Simulation summary

compound & symmetry & system & method & distance from the Na atom to its nearest neighbour, Se (charge +1) [Å] & displacement of the Na atom from the lattice site (charge +1) [Å] & distance from the Na atom to its nearest neighbour, Se (charge 0) [Å] & displacement of the Na atom from the lattice site (charge 0) [Å] & distance from the Na atom to its nearest neighbour, Se (charge -1) [Å] & displacement of the Na atom from the lattice site (charge -1) [Å] \\
\hline
ordered Mg$_{0.25}$Zn$_{0.75}$Se & P$\bar{4}$3m, cubic & point defect Na$_\text{Zn}$, an ordered alloy & DD-RSH-CAM & 2.57 & 0.76 & 2.66 & 0.15 & 2.66 & 0.02 \\